Q: What does r²SCAN+rVV10 give for orthorhombic antipolar Hf₀.₅Zr₀.₅O₂ (space group No. 61, Pbca) containing germanium on 6.25% of its cation sites (0% biaxial strain relative to the polar phase's (111) plane, lowest-energy orientation for this phase, one Hf₁₅Zr₁₅Ge₂O₆₄ SQS cell)?
A: The Q_Bader(Ge), mean is 2.49 e, the Q_Bader(Hf), mean is 2.73 e, the Q_Bader(Zr), mean is 2.69 e and the Q_Bader(O), mean is -1.35 e.

Task: estimate the r²SCAN+rVV10 result for germanium-doped tetragonal-phase Hf₀.₂₅Zr₀.₇₅O₂ (P42/nmc), doping level 6.25% of cation sites (cell and ions relaxed to zero stress, single Zr₂₃Hf₇Ge₂O₆₄ SQS cell).
Answer: Q_Bader(Ge), mean 2.49 e, Q_Bader(Zr), mean 2.70 e, Q_Bader(Hf), mean 2.74 e and Q_Bader(O), mean -1.35 e

Task: estimate the r²SCAN+rVV10 result for germanium-doped tetragonal-phase ZrO₂ (P42/nmc), doping level 6.25% of cation sites (-1% biaxial strain relative to the polar phase's (001) plane, lowest-energy orientation for this phase, one Zr₃₀Ge₂O₆₄ SQS cell).
Answer: Q_Bader(Ge), mean 2.49 e, Q_Bader(Zr), mean 2.69 e and Q_Bader(O), mean -1.34 e

Task: estimate the r²SCAN+rVV10 result for Pca21-phase ZrO₂ with germanium on 3.12% of its cation sites and charge-uncompensated vacancies on 1.56% of its O sites (cell and ions relaxed to zero stress, single Zr₃₁GeO₆₃ SQS cell).
Answer: Q_Bader(Ge), mean 1.36 e, Q_Bader(Zr), mean 2.69 e and Q_Bader(O), mean -1.34 e

Q: What does r²SCAN+rVV10 give for P21/c ZrO₂ containing clusters of neighboring substitutional Ge atoms at an overall cation fraction of 12.5% (fully relaxed Zr₂₈Ge₄O₆₄ supercell) (remark: the monoclinic phase is strongly distorted)?
A: The Q_Bader(Ge), mean is 2.52 e, the Q_Bader(Zr), mean is 2.68 e and the Q_Bader(O), mean is -1.33 e.